DFT results

N12 gives Na6OTe2 (space group Fm-3m, No. 225) (remark: doubtful) a direction-averaged hole mass mh (harmonic mean) of 1.401 m₀.